formula, space group, functional, formation energy from the elements [eV atom⁻¹]
Mn3As4, C2/m, r²SCAN, -0.32
Li2ZrAs2, P-3m1, HSE06, -1.00